{"formula": "methyl-functionalized amorphous SiO2 (model of SiOCH) with 2.8 Si-CH3/nm² and 1.4 OH/nm²", "case": "Co(CO)3(NO) adsorbed, 1.45 nm² cell", "xc": "ωB97M-V//r2SCAN+rVV10", "remark": "not checked against measurements; its electronic state is in doubt; one patch of a glass that a learned potential made; the slab may have a lower form", "molecular adsorption energy (negative if bound) [eV]": -0.54}